DFT results

crystal	symmetry	case	functional	result
TiSnO3	P-31c	(0001) surface	r²SCAN	surface energy 0.03 J/m2
Nb₂Ta₄Ca₃O₁₂	Cmm2	-	r²SCAN	bulk modulus 173 GPa